## LaBiIn2O6 (P-3m1)
GGA-PBEsol results
hole mass (harmonic mean over directions): 1.971 m_e

## cadmium zinc sulfide (Cd3ZnS4) (P3m1), -2.4% equibiaxial strain in (0001)
LDA results
strain normal to the (0001) plane: 2.046 %